Within LDA, N substituting for O (3-fold site) in Sr2ScZrO6 (C2/m) (1 in 18) is found to have a density of states within about 0.4 eV of the Fermi energy of 0.649 states/eV per atom.